DFT results

compound  symmetry  method  calculated VBM–CBM gap [eV]
orthorhombic silver tantalate  #63  HSE06  3.4